Relaxed structures from a DFT study of these cases:
- S on Si's site with added H near the interface of SiO2 on Si0.75Ge0.25(001) strained to Si
- S on Si's site near the interface of SiO2 on Si0.75Ge0.25(001) strained to Si

They can include metastable forms and reference structures, such as a clean host or a free molecule. Learned potentials proposed many of the starting structures, and made any amorphous part.

A periodic cell (Ge20H6O69SSi112, charge +1, net moment 1 μB), relaxed in HSE06:
208
Lattice="10.8886 0 0 0 10.8886 0 0.5327 0.1803 30.2467" pbc="T T T"
O 2.841 8.182 0.173
O 8.344 2.706 0.273
Si 4.43 4.122 0.638
Si 1.682 7.089 0.602
Si 3.955 9.308 0.64
Si 1.301 1.261 0.711
Si 7.267 1.561 0.768
Si 9.463 3.77 0.849
Si 7.484 7.367 0.774
Si 9.169 9.098 0.752
Si 2.844 5.413 1.851
Si 5.608 8.193 1.941
Si 2.838 0.019 1.976
Si 8.346 5.514 1.979
Si 0.119 8.19 1.966
Si 5.7 2.763 2.052
Si 8.312 10.841 2.092
Si 0.076 2.597 2.176
Si 4.234 1.391 3.314
Si 1.534 4.057 3.308
Si 4.232 6.769 3.255
Si 1.491 9.534 3.343
Si 7.023 4.137 3.393
Si 9.73 6.792 3.374
Si 6.879 9.538 3.399
Si 9.639 1.266 3.509
Si 2.899 8.159 4.643
Si 2.904 2.747 4.698
Ge 0.174 5.391 4.75
Ge 5.558 5.435 4.732
Si 8.326 8.174 4.692
Si 8.338 2.743 4.765
Ge 0.145 10.805 4.829
Ge 5.531 10.899 4.774
Ge 1.547 1.378 6.131
Si 4.22 4.062 6.14
Ge 1.572 6.814 6.115
Ge 6.976 6.826 6.125
Si 4.179 9.486 6.124
Ge 6.958 1.396 6.157
Si 9.695 4.036 6.163
Si 9.633 9.459 6.174
Si 0.153 2.697 7.542
Si 5.575 2.742 7.529
Si 2.908 5.429 7.525
Si 8.335 5.409 7.491
Si 0.145 8.134 7.501
Si 5.575 8.182 7.5
Si 2.871 10.858 7.511
Si 8.316 10.867 7.522
Si 4.209 1.367 8.845
Si 9.678 6.775 8.843
Si 9.667 1.33 8.897
Si 1.549 4.045 8.859
Si 6.989 4.061 8.867
Si 4.255 6.814 8.884
Si 1.507 9.487 8.855
Si 6.931 9.53 8.868
Si 2.911 2.724 10.241
Ge 11.034 5.384 10.219
Si 2.898 8.191 10.23
Si 8.318 8.151 10.166
Si 8.32 2.707 10.254
Ge 5.628 5.418 10.266
Ge 11.026 10.812 10.279
Ge 5.54 10.901 10.252
Ge 1.564 1.338 11.637
Si 9.707 4.012 11.634
Ge 1.582 6.748 11.603
Si 9.589 9.435 11.628
Ge 6.914 1.398 11.687
Si 4.264 4.05 11.65
Ge 7.016 6.852 11.672
Si 4.181 9.553 11.663
Si 11.014 8.067 12.91
Si 11.058 2.668 12.999
Si 2.973 5.416 13.022
Si 8.382 5.383 12.99
Si 5.571 8.232 12.979
Si 8.232 10.797 12.977
Si 5.57 2.793 13.137
Si 2.864 10.884 13.115
Si 9.606 1.28 14.222
Si 1.628 3.988 14.299
S 9.79 6.672 14.256
Si 4.281 6.887 14.349
Si 1.385 9.431 14.326
Si 6.848 9.55 14.417
Si 4.191 1.43 14.548
Si 6.999 4.187 14.49
Si 8.36 2.662 15.641
Si 10.846 10.755 15.6
Ge 0.312 5.327 15.685
Si 2.836 8.199 15.66
Ge 5.771 5.771 15.847
Si 3.032 2.971 15.934
Ge 5.585 10.94 15.905
Si 8.078 8.376 15.976
O 1.01 0.908 16.303
Si 10.04 3.655 16.902
Si 1.796 6.653 17.047
Si 7.282 1.236 17.147
Si 4.177 4.634 17.064
Si 3.942 9.658 17.086
Si 9.35 9.848 17.155
Si 0.779 2.042 17.436
O 2.291 2.638 17.409
O 2.954 5.626 17.563
Ge 6.831 7.205 17.584
O 8.412 0.195 17.715
H 2.973 10.592 17.717
H 9.596 4.169 18.206
O 1.003 7.248 18.319
O 6.719 2.118 18.383
O 4.965 4.091 18.374
O 9.947 9.038 18.442
Si 5.233 8.592 18.671
O 11.156 1.307 18.771
Si 6.263 3.483 19.115
Si 10.589 7.725 19.148
O 7.514 4.523 19.16
O 9.54 6.48 19.185
Si 7.974 6.07 19.422
O 5.87 9.873 19.482
O 4.622 7.593 19.812
Si 10.9 1.29 20.369
O 5.8 3.145 20.6
O 11.074 8.178 20.614
O 9.318 1.222 20.744
O 0.65 2.652 20.911
O 0.692 10.818 20.94
O 4.63 0.823 21.033
O 7.732 6.361 21.002
Si 5.615 10.439 20.988
O 3.229 3.001 21.255
Si 4.516 7.716 21.433
Si 4.685 2.377 21.478
Si 10.938 9.471 21.582
O 7.034 10.91 21.562
O 1.573 5.005 21.665
Si 8.588 0.265 21.845
Si 1.76 3.386 21.819
O 3.004 7.317 21.81
O 4.916 9.239 21.827
O 9.354 9.729 21.812
O 5.507 6.713 22.204
Si 6.996 6.144 22.44
Si 2.298 6.103 22.608
O 6.962 4.583 22.876
O 5.197 2.556 22.999
O 0.779 9.182 22.98
O 8.734 0.934 23.295
O 1.498 2.847 23.311
O 3.448 5.274 23.381
O 7.692 6.986 23.627
O 1.292 6.716 23.7
Si 6.194 3.518 23.838
H 1.943 3.246 24.064
Si 0.642 8.113 24.182
O 9.991 7.83 24.485
Si 8.081 1.212 24.738
O 7.206 2.569 24.656
O 5.328 4.366 24.907
Si 3.91 5.124 24.911
Si 8.581 7.256 24.954
O 7.17 10.818 25.168
O 1.353 8.687 25.49
O 2.741 4.202 25.559
O 4.043 6.574 25.588
O 9.307 1.458 25.757
O 8.767 5.854 25.755
O 7.937 8.384 25.925
O 5.425 8.839 25.972
H 2.844 10.634 26.106
Si 6.865 9.573 26.168
O 0.755 2.688 26.407
Si 4.527 7.674 26.671
Si 2.141 9.473 26.66
Si 10.146 2.249 26.879
Si 2.027 3.57 26.861
O 9.36 3.632 27.216
Si 8.977 5.212 27.226
O 3.224 8.415 27.281
O 3.114 2.636 27.598
O 5.288 4.17 27.667
O 6.912 10.201 27.665
O 1.616 4.791 27.82
O 5.378 6.851 27.789
O 1.084 9.986 27.774
O 5.367 1.468 27.998
O 7.596 5.391 28.035
O 10.178 6.04 27.96
O 10.329 1.2 28.108
Si 4.566 2.841 28.266
Si 6.02 5.465 28.333
Si 6.153 0.253 28.736
Si 0.583 5.539 28.8
Si 11.016 10.784 28.798
O 9.927 9.752 29.424
O 1.399 6.73 29.526
H 7.744 7.3 29.589
O 5.113 10.216 29.562
O 7.226 0.949 29.714
O 4.418 3.145 29.851
O 10.933 4.468 29.873
O 5.791 5.373 29.943
H 2.394 2.382 29.99
O 0.956 0.358 30.103

A periodic cell (Ge20H6O69SSi112), relaxed in HSE06:
208
Lattice="10.8886 0 0 0 10.8886 0 0.5327 0.1803 30.2467" pbc="T T T"
O 2.808 8.213 0.177
O 8.312 2.733 0.272
Si 4.395 4.137 0.639
Si 1.651 7.114 0.606
Si 3.931 9.333 0.642
Si 1.274 1.294 0.716
Si 7.239 1.583 0.77
Si 7.446 7.404 0.779
Si 9.142 9.128 0.755
Si 9.428 3.801 0.851
Si 2.808 5.437 1.857
Si 2.811 0.053 1.977
Si 8.305 5.548 1.98
Si 0.084 8.22 1.972
Si 5.571 8.223 1.958
Si 5.666 2.787 2.055
Si 8.28 10.871 2.101
Si 10.925 2.625 2.181
Si 4.193 1.429 3.326
Si 1.486 4.094 3.32
Si 4.188 6.8 3.269
Si 1.453 9.572 3.347
Si 6.979 4.174 3.399
Si 9.676 6.839 3.381
Si 6.836 9.579 3.413
Si 9.596 1.304 3.524
Si 2.858 2.787 4.714
Ge 5.514 5.469 4.748
Si 2.851 8.196 4.657
Si 8.274 8.22 4.718
Ge 5.486 0.051 4.788
Si 8.292 2.784 4.779
Ge 0.116 5.44 4.752
Ge 0.106 10.844 4.842
Ge 1.504 6.863 6.126
Ge 6.913 6.873 6.15
Si 4.127 9.532 6.138
Ge 1.498 1.423 6.153
Ge 6.904 1.444 6.173
Si 4.168 4.106 6.162
Si 9.637 4.096 6.174
Si 9.582 9.515 6.197
Si 10.993 2.768 7.546
Si 2.832 5.473 7.532
Si 8.273 5.46 7.519
Si 5.503 8.227 7.529
Si 10.976 8.19 7.529
Si 2.824 10.902 7.537
Si 8.266 10.932 7.549
Si 5.523 2.785 7.555
Si 4.162 1.409 8.88
Si 9.603 1.444 8.908
Si 1.502 4.084 8.896
Si 6.912 4.125 8.902
Si 9.624 6.823 8.869
Si 4.135 6.871 8.901
Si 1.441 9.555 8.888
Si 6.882 9.573 8.88
Ge 10.982 5.429 10.248
Si 8.259 8.197 10.19
Si 2.865 2.757 10.292
Si 8.27 2.811 10.31
Ge 5.486 5.461 10.261
Si 2.788 8.235 10.292
Ge 5.504 10.94 10.278
Ge 10.975 10.945 10.268
Ge 6.874 6.884 11.623
Si 9.543 9.567 11.57
Ge 1.501 1.415 11.714
Ge 6.871 1.462 11.706
Si 4.181 4.097 11.725
Si 9.665 4.116 11.724
Ge 1.473 6.777 11.701
Si 4.118 9.601 11.678
Si 10.886 8.22 12.893
Si 8.221 5.49 12.989
Si 5.492 8.261 12.988
Si 8.216 10.877 12.985
Si 11.047 2.791 13.104
Si 2.858 5.42 13.132
Si 5.545 2.828 13.176
Si 2.823 10.911 13.152
S 9.331 7.115 14.119
Si 9.628 1.312 14.258
Si 1.415 9.364 14.348
Si 4.248 6.885 14.379
Si 6.808 9.596 14.374
Si 7.045 4.149 14.542
Si 4.17 1.454 14.577
Si 1.489 4.126 14.552
Si 10.928 10.747 15.559
Si 8.18 8.294 15.706
Si 8.456 2.651 15.762
Ge 5.782 5.734 15.824
Si 2.761 8.054 15.76
Ge 5.552 10.937 15.919
Si 3.013 2.99 15.963
Ge 11.021 5.45 15.99
O 1.15 0.791 16.308
Si 9.482 9.704 17.033
Si 7.345 1.116 17.147
Si 10.196 3.525 17.081
Si 4.269 4.567 17.104
Si 3.954 9.559 17.072
Si 1.871 6.397 17.242
Si 0.888 1.893 17.474
O 2.387 2.533 17.458
Ge 6.998 7.137 17.468
O 8.379 10.796 17.583
O 3.214 5.614 17.795
H 3.058 10.452 17.852
O 5.148 3.856 18.266
O 10.052 8.856 18.304
O 6.93 1.934 18.497
H 9.717 3.756 18.46
O 1.216 7.156 18.541
Si 5.378 8.546 18.579
O 0.453 1.079 18.806
Si 6.419 3.345 19.1
O 7.619 4.441 19.132
O 9.659 6.377 19.213
Si 10.702 7.63 19.16
Si 8.085 5.986 19.374
O 5.947 9.856 19.408
O 4.838 7.519 19.746
Si 10.997 1.214 20.373
O 5.9 3.108 20.594
O 11.037 8.177 20.643
O 9.4 1.17 20.71
O 0.726 2.609 20.868
Si 5.673 10.416 20.908
O 4.688 0.799 20.99
O 7.781 6.296 20.951
O 0.755 10.785 21.064
O 3.31 2.989 21.219
Si 4.616 7.675 21.347
Si 4.761 2.351 21.445
O 7.083 10.893 21.505
O 1.637 4.972 21.626
Si 10.953 9.441 21.639
O 3.094 7.266 21.704
O 4.969 9.211 21.74
Si 8.626 0.265 21.821
Si 1.831 3.354 21.769
O 9.377 9.726 21.891
O 5.577 6.701 22.192
Si 7.061 6.114 22.398
Si 2.38 6.08 22.539
O 7.006 4.565 22.879
O 5.247 2.531 22.98
O 0.789 9.133 23.035
O 8.722 0.993 23.252
O 1.573 2.818 23.267
O 3.518 5.26 23.344
O 7.766 6.966 23.582
O 1.391 6.688 23.654
Si 6.22 3.507 23.83
H 1.994 3.244 24.017
Si 0.695 8.034 24.203
O 10.065 7.689 24.537
Si 8.104 1.223 24.714
O 7.219 2.574 24.684
O 5.343 4.346 24.901
Si 3.94 5.129 24.885
Si 8.601 7.217 24.944
O 7.211 10.818 25.151
O 2.749 4.243 25.548
O 1.392 8.597 25.527
O 4.08 6.58 25.562
O 9.347 1.456 25.72
O 8.691 5.82 25.771
O 7.977 8.389 25.883
O 5.463 8.836 25.951
Si 6.901 9.573 26.148
H 2.825 10.606 26.091
O 0.768 2.715 26.385
Si 4.568 7.671 26.653
Si 2.158 9.436 26.672
Si 2.039 3.595 26.844
Si 10.168 2.247 26.854
O 9.361 3.613 27.213
Si 8.968 5.19 27.234
O 3.277 8.414 27.29
O 3.125 2.65 27.57
O 6.92 10.206 27.649
O 5.308 4.166 27.668
O 1.626 4.792 27.835
O 5.426 6.845 27.761
O 1.1 9.95 27.788
O 10.186 6.034 27.92
O 5.36 1.464 27.997
O 10.361 1.188 28.072
O 7.617 5.36 28.097
Si 4.568 2.845 28.26
Si 6.033 5.46 28.344
Si 6.154 0.251 28.728
Si 0.576 5.549 28.795
Si 11.03 10.779 28.791
O 9.921 9.773 29.425
O 1.377 6.75 29.521
H 7.692 7.349 29.593
O 5.114 10.213 29.557
O 7.218 0.958 29.709
O 4.399 3.157 29.842
O 10.899 4.495 29.87
O 5.755 5.391 29.946
H 2.356 2.431 30.001
O 0.964 0.377 30.089

A periodic cell (Ge20H7O69SSi112, charge +1), relaxed in r2SCAN:
209
Lattice="10.8886 0 0 0 10.8886 0 0.5327 0.1803 30.2467" pbc="T T T"
O 2.79 8.222 0.139
O 8.308 2.733 0.229
Si 4.371 4.13 0.616
Si 1.631 7.124 0.567
Si 3.919 9.339 0.603
Si 1.259 1.305 0.69
Si 7.231 1.586 0.735
Si 7.423 7.405 0.735
Si 9.119 9.126 0.72
Si 9.422 3.806 0.81
Si 2.78 5.437 1.824
Si 2.809 0.067 1.943
Si 8.292 5.551 1.94
Si 0.068 8.227 1.941
Si 5.554 8.226 1.926
Si 5.66 2.791 2.029
Si 8.267 10.873 2.073
Si 10.91 2.635 2.158
Si 4.17 6.8 3.237
Si 4.187 1.434 3.303
Si 1.466 4.103 3.301
Si 1.442 9.583 3.313
Si 6.971 4.179 3.372
Si 9.662 6.841 3.351
Si 6.82 9.582 3.386
Si 9.583 1.307 3.498
Si 2.836 8.201 4.63
Si 2.845 2.791 4.688
Ge 0.097 5.447 4.733
Ge 5.501 5.472 4.719
Si 8.26 8.222 4.692
Ge 5.475 0.053 4.767
Si 8.279 2.787 4.758
Ge 0.096 10.848 4.816
Ge 1.486 1.425 6.128
Si 4.156 4.11 6.137
Ge 1.49 6.869 6.104
Ge 6.9 6.875 6.124
Si 4.114 9.536 6.116
Ge 6.891 1.446 6.153
Si 9.622 4.1 6.157
Si 9.572 9.518 6.171
Si 5.507 2.786 7.536
Si 10.983 2.768 7.524
Si 2.819 5.477 7.51
Si 8.253 5.465 7.502
Si 5.493 8.228 7.507
Si 10.963 8.194 7.511
Si 2.811 10.909 7.517
Si 8.253 10.932 7.527
Si 4.15 1.411 8.87
Si 9.592 1.443 8.887
Si 1.492 4.084 8.877
Si 6.89 4.129 8.888
Si 9.609 6.826 8.855
Si 4.127 6.873 8.882
Si 1.428 9.562 8.871
Si 6.868 9.574 8.865
Ge 10.97 5.426 10.226
Si 8.243 8.199 10.183
Ge 10.961 0.061 10.255
Si 2.851 2.761 10.286
Si 8.251 2.808 10.286
Ge 5.466 5.463 10.258
Si 2.784 8.245 10.27
Ge 5.492 10.94 10.267
Ge 6.858 6.882 11.619
Si 9.527 9.579 11.56
Ge 1.487 1.414 11.707
Ge 6.86 1.463 11.692
Si 4.159 4.104 11.73
Si 9.646 4.115 11.697
Ge 1.461 6.786 11.664
Si 4.111 9.602 11.673
Si 10.879 8.216 12.863
Si 8.22 5.487 12.98
Si 5.481 8.261 12.994
Si 8.2 10.886 12.987
Si 11.002 2.776 13.09
Si 2.837 5.456 13.13
Si 2.812 10.912 13.149
Si 5.54 2.83 13.17
S 9.386 7.067 14.129
Si 9.618 1.298 14.283
Si 1.395 9.35 14.332
Si 4.25 6.882 14.401
Si 6.798 9.601 14.385
Si 1.466 4.111 14.515
Si 7.04 4.157 14.545
Si 4.163 1.46 14.573
Si 10.934 10.73 15.573
Si 8.2 8.292 15.703
Si 8.42 2.63 15.778
Ge 5.797 5.737 15.841
Si 2.762 8.072 15.768
Ge 5.533 10.941 15.937
Si 3.015 3.004 15.977
H 10.152 6.212 16.183
O 1.199 0.751 16.303
Ge 0.343 5.155 16.339
Si 4.302 4.567 17.129
Si 3.946 9.566 17.1
Si 9.494 9.695 17.061
Si 7.324 1.095 17.183
Si 10.12 3.322 17.251
Si 1.967 6.482 17.364
Si 0.935 1.789 17.524
O 2.38 2.541 17.472
Ge 7.021 7.148 17.475
O 8.375 10.781 17.598
O 3.28 5.639 17.853
H 3.054 10.444 17.904
O 5.156 3.809 18.275
O 10.057 8.854 18.343
O 6.954 1.914 18.545
H 9.679 3.543 18.642
O 1.255 7.221 18.625
Si 5.39 8.544 18.584
O 0.559 0.934 18.842
Si 6.438 3.338 19.126
O 7.63 4.449 19.108
O 9.692 6.36 19.21
Si 10.705 7.645 19.229
Si 8.104 5.989 19.383
O 5.958 9.862 19.395
O 4.838 7.511 19.735
Si 11.057 1.153 20.403
O 5.937 3.129 20.627
O 9.45 1.116 20.688
O 11.006 8.168 20.72
O 0.773 2.58 20.821
Si 5.698 10.412 20.91
O 4.728 0.808 20.992
O 7.798 6.298 20.954
O 3.344 2.991 21.208
O 0.805 10.755 21.156
Si 4.614 7.667 21.345
Si 4.792 2.357 21.469
O 7.121 10.868 21.486
O 1.653 4.965 21.583
Si 1.856 3.346 21.747
O 3.087 7.267 21.696
O 4.986 9.202 21.729
Si 10.975 9.425 21.742
Si 8.651 0.272 21.839
O 9.407 9.741 22.006
O 5.57 6.67 22.166
Si 7.06 6.107 22.401
Si 2.392 6.058 22.525
O 7.033 4.556 22.879
O 5.267 2.532 23.006
O 0.831 9.091 23.118
O 8.707 1.082 23.224
O 1.574 2.812 23.24
O 3.542 5.235 23.311
O 7.733 6.986 23.58
O 1.405 6.627 23.662
Si 6.241 3.519 23.856
H 1.993 3.228 24.001
Si 0.701 7.954 24.253
O 10.06 7.602 24.519
Si 8.109 1.237 24.712
O 7.225 2.592 24.735
O 5.367 4.387 24.904
Si 3.944 5.137 24.868
Si 8.58 7.195 24.945
O 7.224 10.81 25.101
O 2.759 4.234 25.518
O 4.053 6.6 25.533
O 1.361 8.469 25.615
O 9.361 1.427 25.715
O 8.621 5.789 25.764
O 8.001 8.391 25.88
O 5.476 8.834 25.9
H 2.763 10.548 26.005
Si 6.912 9.574 26.115
O 0.762 2.724 26.349
Si 4.583 7.678 26.625
Si 2.151 9.397 26.678
Si 10.174 2.24 26.843
Si 2.037 3.597 26.818
O 9.351 3.595 27.204
Si 8.945 5.169 27.225
O 3.317 8.431 27.302
O 3.107 2.639 27.551
O 5.281 4.17 27.646
O 6.927 10.213 27.613
O 5.456 6.846 27.717
O 1.63 4.808 27.8
O 1.124 9.945 27.807
O 10.171 6.032 27.877
O 5.356 1.464 27.955
O 10.385 1.196 28.072
O 7.613 5.324 28.122
Si 4.555 2.838 28.235
Si 6.023 5.454 28.327
Si 6.149 0.251 28.69
Si 0.567 5.559 28.753
Si 11.03 10.775 28.789
O 9.899 9.771 29.39
O 1.354 6.774 29.478
H 7.662 7.358 29.548
O 5.105 10.208 29.513
O 7.213 0.958 29.677
O 4.394 3.134 29.825
O 10.899 4.497 29.831
H 2.301 2.432 29.942
O 5.716 5.402 29.927
O 0.938 0.354 30.114

A periodic cell (Ge20H7O69SSi112, net moment 1 μB), relaxed in r2SCAN:
209
Lattice="10.8886 0 0 0 10.8886 0 0.5327 0.1803 30.2467" pbc="T T T"
O 2.808 8.207 0.129
O 8.327 2.719 0.226
Si 4.387 4.127 0.631
Si 1.645 7.115 0.566
Si 3.931 9.328 0.604
Si 1.27 1.296 0.695
Si 7.248 1.578 0.741
Si 7.44 7.393 0.734
Si 9.133 9.113 0.723
Si 9.436 3.794 0.814
Si 2.796 5.431 1.829
Si 2.823 0.055 1.941
Si 8.311 5.539 1.937
Si 0.088 8.218 1.937
Si 5.572 8.217 1.922
Si 5.681 2.784 2.032
Si 8.287 10.863 2.073
Si 0.041 2.629 2.162
Si 4.194 6.79 3.237
Si 4.209 1.42 3.296
Si 1.489 4.092 3.303
Si 9.691 6.824 3.341
Si 1.464 9.569 3.312
Si 6.996 4.167 3.372
Si 6.844 9.568 3.383
Si 9.607 1.293 3.498
Si 2.861 8.19 4.628
Si 2.872 2.777 4.681
Ge 0.122 5.437 4.732
Ge 5.529 5.461 4.717
Si 8.293 8.203 4.678
Ge 5.5 0.042 4.761
Si 8.305 2.774 4.757
Ge 0.122 10.835 4.814
Ge 1.52 1.409 6.12
Ge 6.918 1.431 6.149
Si 4.187 4.092 6.129
Ge 1.52 6.855 6.101
Ge 6.944 6.856 6.112
Si 4.145 9.522 6.11
Si 9.652 4.086 6.152
Si 9.603 9.492 6.16
Si 5.535 2.77 7.533
Si 11.018 2.753 7.51
Si 8.287 5.445 7.504
Si 2.857 5.462 7.498
Si 5.542 8.216 7.482
Si 10.997 8.177 7.511
Si 2.846 10.896 7.513
Si 8.284 10.905 7.508
Si 4.192 6.855 8.846
Si 4.182 1.396 8.873
Si 9.63 1.409 8.852
Si 1.527 4.069 8.861
Si 6.922 4.103 8.888
Si 9.643 6.809 8.855
Si 1.471 9.546 8.866
Si 6.898 9.563 8.857
Ge 11.014 5.405 10.216
Si 2.874 8.232 10.226
Si 8.271 8.191 10.174
Ge 10.995 10.938 10.241
Si 8.287 2.748 10.252
Si 2.882 2.752 10.283
Ge 5.505 5.453 10.253
Ge 5.526 10.926 10.274
Si 9.574 9.561 11.542
Si 9.674 4.047 11.638
Ge 1.568 6.778 11.586
Ge 6.902 6.864 11.615
Ge 1.522 1.398 11.702
Ge 6.908 1.428 11.709
Si 4.198 4.09 11.728
Si 4.16 9.58 11.687
Si 10.955 8.149 12.754
Si 8.331 5.474 12.9
Si 5.542 8.244 13.015
Si 8.236 10.829 13.009
Si 11.019 2.749 13.079
Si 2.866 5.448 13.119
Si 5.591 2.835 13.172
Si 2.835 10.895 13.152
S 9.586 6.941 13.924
Si 9.629 1.285 14.287
Si 1.367 9.346 14.293
Si 4.264 6.883 14.402
Si 1.459 4.118 14.501
Si 7.095 4.213 14.511
Si 6.868 9.539 14.455
Si 4.196 1.467 14.569
Si 10.89 10.683 15.595
Si 8.421 2.654 15.75
Si 2.752 8.1 15.732
Ge 5.809 5.744 15.852
Si 8.159 8.282 15.937
Ge 5.567 10.934 15.93
Si 3.016 3.006 15.968
H 10.041 6.166 16.141
O 1.166 0.708 16.32
Ge 0.29 5.17 16.306
Si 4.271 4.6 17.119
Si 3.924 9.599 17.078
Si 7.322 1.16 17.19
Si 10.117 3.316 17.241
Si 9.411 9.747 17.155
Si 1.909 6.526 17.31
Si 0.925 1.774 17.517
O 2.373 2.518 17.45
Ge 6.891 7.183 17.585
O 8.447 10.972 17.714
O 3.22 5.675 17.796
H 3.022 10.508 17.833
O 5.088 3.927 18.35
O 6.861 1.994 18.513
O 10.036 8.968 18.465
H 9.645 3.545 18.623
O 1.195 7.259 18.581
Si 5.257 8.538 18.634
O 0.582 0.952 18.868
Si 6.383 3.4 19.146
O 7.6 4.482 19.167
O 9.636 6.418 19.213
Si 10.671 7.686 19.241
Si 8.051 6.038 19.409
O 5.881 9.836 19.451
O 4.621 7.566 19.798
Si 11.049 1.137 20.417
O 5.902 3.132 20.649
O 9.439 1.085 20.696
O 11.023 8.136 20.755
O 0.736 2.565 20.882
O 7.782 6.34 20.997
Si 5.668 10.394 20.962
O 4.711 0.8 21.056
O 3.312 2.976 21.247
O 0.798 10.739 21.176
Si 4.531 7.686 21.411
Si 4.769 2.356 21.497
O 7.111 10.834 21.508
O 1.625 4.953 21.628
Si 8.644 0.243 21.845
Si 1.827 3.333 21.787
O 3.017 7.3 21.83
O 4.965 9.2 21.819
Si 10.978 9.403 21.759
O 9.41 9.719 22.033
O 5.511 6.65 22.16
Si 7.012 6.121 22.414
Si 2.34 6.043 22.59
O 7.016 4.567 22.889
O 5.246 2.542 23.035
O 0.835 9.068 23.142
O 8.698 1.067 23.227
O 1.558 2.808 23.289
O 3.511 5.22 23.348
O 7.644 6.999 23.622
O 1.34 6.576 23.736
Si 6.236 3.525 23.866
H 2.007 3.218 24.036
Si 0.658 7.936 24.275
O 10 7.629 24.494
Si 8.103 1.234 24.711
O 7.226 2.594 24.736
O 5.374 4.396 24.925
Si 3.942 5.128 24.893
Si 8.538 7.199 24.954
O 7.215 10.808 25.108
O 2.773 4.208 25.547
O 4.041 6.595 25.554
O 9.355 1.423 25.717
O 1.296 8.439 25.655
O 8.619 5.791 25.766
O 7.978 8.386 25.914
O 5.458 8.841 25.916
H 2.732 10.511 25.958
Si 6.898 9.577 26.126
O 0.761 2.711 26.369
Si 4.57 7.68 26.637
Si 2.125 9.384 26.675
Si 10.165 2.234 26.849
Si 2.036 3.581 26.839
O 9.345 3.594 27.201
Si 8.941 5.168 27.226
O 3.297 8.43 27.303
O 3.101 2.624 27.581
O 6.926 10.219 27.62
O 5.263 4.176 27.656
O 5.447 6.851 27.73
O 1.63 4.805 27.803
O 1.129 9.969 27.81
O 10.168 6.025 27.884
O 5.364 1.47 27.962
O 10.364 1.193 28.081
O 7.604 5.32 28.116
Si 4.553 2.837 28.251
Si 6.016 5.456 28.334
Si 6.152 0.255 28.699
Si 0.568 5.554 28.758
Si 11.024 10.778 28.796
O 9.905 9.757 29.388
O 1.36 6.768 29.477
H 7.684 7.349 29.545
O 5.107 10.208 29.512
O 7.221 0.954 29.682
O 4.405 3.13 29.84
O 10.909 4.484 29.83
H 2.314 2.413 29.939
O 5.724 5.401 29.934
O 0.927 0.359 30.122
